DFT results

Formula & Symmetry & Case & Functional & Maximum first-shell bond length around sodium [angstrom] & ⟨ε$_⊥$⟩ [%] \\
\hline
Pd$_3$Na$_2$O$_4$ & #71 & +2% uniaxial strain along [001] & DFT-HSE06 & 2.353 & -0.198 \\